Simulation summary

Calculations on interstitial H in VMoC in P3m1 with r²SCAN yield an Eb of one added H atom of 0.12 eV, a ΔV_rel(H_i) of 2.3 Å3 and a H-induced change in net cell magnetic moment (one atom added) of 0.00 μB.
Calculations on hydrogen at an interstitial site (H(i)) in intermetallic CaCuIn3 in Pnma, no. 62 with r²SCAN yield an Eb of one added H atom of -0.09 eV, a ΔV_rel(H_i) of 1.5 Å3 and a H-induced change in net cell magnetic moment (one atom added) of 0.00 μB.
With r²SCAN, we obtain for hydrogen at an interstitial site (H(i)) in scandium monoxide (ScO) in Pmmn, no. 59 an Eb of one added H atom of 0.98 eV, a ΔV_rel(H_i) of 2.8 Å3 and a H-induced change in net cell magnetic moment (one atom added) of 0.00 μB.
With r²SCAN, we obtain for hydrogen at an interstitial site (H(i)) in ε-Cu3Sn in Pmmn, no. 59 an Eb of one added H atom of -0.79 eV, a ΔV_rel(H_i) of 4.1 Å3 and a H-induced change in net cell magnetic moment (one atom added) of 0.00 μB.
With r²SCAN, we obtain for hydrogen at an interstitial site (H(i)) in strontium lanthanum nickel boride SrLaNi8B2 in P6/mmm, no. 191 an Eb of one added H atom of 0.35 eV, a ΔV_rel(H_i) of 3.2 Å3 and a H-induced change in net cell magnetic moment (one atom added) of 0.00 μB.
Calculations on interstitial H in UNiAs2 in P4/nmm with r²SCAN yield an Eb of one added H atom of -0.72 eV, a ΔV_rel(H_i) of 4.8 Å3 and a H-induced change in net cell magnetic moment (one atom added) of 0.20 μB.
With r²SCAN, we obtain for interstitial H in Hf2Rh5Sn in Pbam an Eb of one added H atom of -0.03 eV, a ΔV_rel(H_i) of 3.4 Å3 and a H-induced change in net cell magnetic moment (one atom added) of 0.00 μB.
Calculations on hydrogen at an interstitial site (H(i)) in intermetallic Pd15PtBi4 in P4/mmm, no. 123 with r²SCAN yield an Eb of one added H atom of 0.13 eV, a ΔV_rel(H_i) of 3.8 Å3 and a H-induced change in net cell magnetic moment (one atom added) of 0.00 μB.
Calculations on hydrogen at an interstitial site (H(i)) in orthorhombic dimolybdenum carbide with r²SCAN yield an Eb of one added H atom of -0.19 eV, a ΔV_rel(H_i) of 1.2 Å3 and a H-induced change in net cell magnetic moment (one atom added) of 0.00 μB.
Calculations on hydrogen at an interstitial site (H(i)) in chromium rhodium zinc boride CrRh18Zn10B8 in P4/mbm, no. 127 with r²SCAN yield an Eb of one added H atom of -0.02 eV, a ΔV_rel(H_i) of 3.9 Å3 and a H-induced change in net cell magnetic moment (one atom added) of 0.00 μB.
With r²SCAN, we obtain for hydrogen at an interstitial site (H(i)) in lanthanum palladium silicide La3Pd20Si6 in Fm-3m, no. 225 an Eb of one added H atom of -0.07 eV, a ΔV_rel(H_i) of 3.0 Å3 and a H-induced change in net cell magnetic moment (one atom added) of 0.00 μB.
Calculations on hydrogen at an interstitial site (H(i)) in cobalt aluminum germanide Co6AlGe in P4/mmm, no. 123 with GGA-PBEsol yield an Eb of one added H atom of 0.42 eV, a ΔV_rel(H_i) of -1.5 Å3 and a H-induced change in net cell magnetic moment (one atom added) of -4.61 μB.
Calculations on hydrogen at an interstitial site (H(i)) in intermetallic ScPd4In3 in I4/mmm, no. 139 with r²SCAN yield an Eb of one added H atom of -0.21 eV, a ΔV_rel(H_i) of 4.0 Å3 and a H-induced change in net cell magnetic moment (one atom added) of 0.00 μB.
With r²SCAN, we obtain for hydrogen at an interstitial site (H(i)) in intermetallic Ti2WPd in P4/mmm, no. 123 an Eb of one added H atom of 0.09 eV, a ΔV_rel(H_i) of 3.0 Å3 and a H-induced change in net cell magnetic moment (one atom added) of 0.00 μB.
With r²SCAN, we obtain for hydrogen at an interstitial site (H(i)) in intermetallic TaW7 in Im-3m, no. 229 an Eb of one added H atom of -0.65 eV, a ΔV_rel(H_i) of 3.1 Å3 and a H-induced change in net cell magnetic moment (one atom added) of 0.00 μB.
With r²SCAN, we obtain for hydrogen at an interstitial site (H(i)) in Sr2Fe2OSe2F2 in I4/mmm, no. 139 an Eb of one added H atom of -1.04 eV, a ΔV_rel(H_i) of 11.1 Å3 and a H-induced change in net cell magnetic moment (one atom added) of 1 μB.
Calculations on hydrogen at an interstitial site (H(i)) in intermetallic Mg2Cu3Zn in P63/mmc, no. 194 with r²SCAN yield an Eb of one added H atom of -0.25 eV, a ΔV_rel(H_i) of 4.1 Å3 and a H-induced change in net cell magnetic moment (one atom added) of 0.00 μB.
With r2SCAN+rVV10, we obtain for interstitial H in ErCoGa in Pnma (remark: 4f moments left out) an Eb of one added H atom of 0.29 eV, a ΔV_rel(H_i) of 0.4 Å3 and a H-induced change in net cell magnetic moment (one atom added) of 0.23 μB.
With r²SCAN, we obtain for hydrogen at an interstitial site (H(i)) in zirconium titanium carbide Zr2TiC2 in C2/m, no. 12 an Eb of one added H atom of 0.94 eV, a ΔV_rel(H_i) of 0.3 Å3 and a H-induced change in net cell magnetic moment (one atom added) of 0.00 μB.
With r²SCAN, we obtain for interstitial H in Al7C3N3 in P63mc an Eb of one added H atom of 0.22 eV, a ΔV_rel(H_i) of 1.1 Å3 and a H-induced change in net cell magnetic moment (one atom added) of 0.00 μB.
With GGA-PBEsol, we obtain for hydrogen at an interstitial site (H(i)) in rhodium arsenide Rh2As in Pnma, no. 62 an Eb of one added H atom of -0.40 eV, a ΔV_rel(H_i) of 4.7 Å3 and a H-induced change in net cell magnetic moment (one atom added) of 0.00 μB.
With r²SCAN, we obtain for interstitial H in HoCu4Cd in F-43m (remark: 4f moments left out) an Eb of one added H atom of -0.30 eV, a ΔV_rel(H_i) of 3.7 Å3 and a H-induced change in net cell magnetic moment (one atom added) of 0.00 μB.
With r²SCAN, we obtain for hydrogen at an interstitial site (H(i)) in C40 niobium disilicide in P6222, no. 180 an Eb of one added H atom of -0.79 eV, a ΔV_rel(H_i) of 2.4 Å3 and a H-induced change in net cell magnetic moment (one atom added) of 0.00 μB.
With r²SCAN, we obtain for hydrogen at an interstitial site (H(i)) in strontium gold germanide SrAu3Ge in P4/nmm, no. 129 an Eb of one added H atom of -0.32 eV, a ΔV_rel(H_i) of 4.7 Å3 and a H-induced change in net cell magnetic moment (one atom added) of 0.00 μB.
With r²SCAN, we obtain for hydrogen at an interstitial site (H(i)) in intermetallic ErTl2 in Cmmm, no. 65 (remark: 4f moments left out) an Eb of one added H atom of 0.13 eV, a ΔV_rel(H_i) of 4.5 Å3 and a H-induced change in net cell magnetic moment (one atom added) of 0.00 μB.
With r²SCAN, we obtain for interstitial H in UNi4In in F-43m an Eb of one added H atom of 0.00 eV, a ΔV_rel(H_i) of 4.6 Å3 and a H-induced change in net cell magnetic moment (one atom added) of 0.00 μB.
With r2SCAN+rVV10, we obtain for hydrogen at an interstitial site (H(i)) in Ga4SnSb2Te in I-42m, no. 121 (remark: sensitive to the k-mesh, may include the filling of a band) an Eb of one added H atom of -1.41 eV.
Calculations on interstitial H in Fe7Ni2 in P-3m1 with r²SCAN yield an Eb of one added H atom of -0.43 eV, a ΔV_rel(H_i) of 2.8 Å3, a H-induced change in net cell magnetic moment (one atom added) of -0.25 μB and a net magnetic moment reduction caused by one added H atom of 0.25 μB.
Calculations on hydrogen at an interstitial site (H(i)) in zirconium carbide Zr3C2 in R-3m, no. 166 with r²SCAN yield an Eb of one added H atom of 1.27 eV, a ΔV_rel(H_i) of 0.1 Å3 and a H-induced change in net cell magnetic moment (one atom added) of 3.4 μB.
Calculations on hydrogen at an interstitial site (H(i)) in intermetallic La4Ni3Rh in Pmm2, no. 25 with r²SCAN yield an Eb of one added H atom of 0.58 eV, a ΔV_rel(H_i) of 7.1 Å3 and a H-induced change in net cell magnetic moment (one atom added) of 0.00 μB.
With r²SCAN, we obtain for hydrogen at an interstitial site (H(i)) in iridium silicide IrSi64 in R-3m, no. 166 an Eb of one added H atom of -0.10 eV, a ΔV_rel(H_i) of 3.8 Å3 and a H-induced change in net cell magnetic moment (one atom added) of 0.00 μB.
Calculations on hydrogen at an interstitial site (H(i)) in zirconium zinc nitride Zr3Zn3N in Fd-3m, no. 227 with r²SCAN yield an Eb of one added H atom of 0.71 eV, a ΔV_rel(H_i) of 0.2 Å3 and a H-induced change in net cell magnetic moment (one atom added) of 0.00 μB.